DFT results

orthorhombic AgInS2 / r2SCAN meta-GGA / magnetic moment per atom 0.0 μB per atom
CaAg10Al2 in #71 / r2SCAN meta-GGA / magnetic moment per atom 0.0 μB per atom
Y4CuI5 in #12 / HSE06 hybrid DFT / magnetic moment per atom 0.0 μB per atom
Nb4H3Se2S6 in P63/mmc / r²SCAN+rVV10 (remark: the magnetic order is undecided) / magnetic moment per atom 0.1 μB per atom
Ca2FeO3Br in #129 / r2SCAN meta-GGA / magnetic moment per atom 0.0 μB per atom
NaSn2As2 in #166 / optB86b-vdW / magnetic moment per atom 0.0 μB per atom
Ho2AlS in #166 / r²SCAN+rVV10 (remark: 4f moments left out) / magnetic moment per atom 0.0 μB per atom
LaYPd4 in Cmcm / r2SCAN meta-GGA / magnetic moment per atom 0.0 μB per atom
WAlSi in #43 / r2SCAN meta-GGA / magnetic moment per atom 0.0 μB per atom
TiTaSb in #139 / r2SCAN meta-GGA / magnetic moment per atom 0.0 μB per atom
Li2ZnSiSe4 in I-4 / r²SCAN+rVV10 / magnetic moment per atom 0.0 μB per atom
thorutite (ThTi2O6) / HSE06 hybrid DFT / magnetic moment per atom 0.0 μB per atom
ZrPd6Zn in #123 / r2SCAN meta-GGA / magnetic moment per atom 0.0 μB per atom
carlfriesite (CaTe3O8) / r²SCAN+rVV10 / magnetic moment per atom 0.0 μB per atom
Mg14CdZnO16 in #123 / r2SCAN meta-GGA / magnetic moment per atom 0.0 μB per atom
Pd3Ge4 in #166 / r2SCAN meta-GGA / magnetic moment per atom 0.0 μB per atom
MgBeGe2As4 in I-4 / B3LYP / magnetic moment per atom 0.0 μB per atom
Mg2CdSe3 in #36 / HSEsol / magnetic moment per atom 0.0 μB per atom
Sc5SiSe4 in I4/m / DFT (PBEsol) / magnetic moment per atom 0.0 μB per atom
Ga2S5 in #15 / HSE06+D3 / magnetic moment per atom 0.0 μB per atom
Pd4AuIn3 in #123 / r²SCAN+rVV10 / magnetic moment per atom 0.0 μB per atom
Y5Ga3 in #193 / r2SCAN meta-GGA / magnetic moment per atom 0.1 μB per atom
NiRh2 in #71 / r2SCAN meta-GGA / magnetic moment per atom 0.6 μB per atom
Bi2(SO4)3 in #148 / HSE06 hybrid DFT / magnetic moment per atom 0.0 μB per atom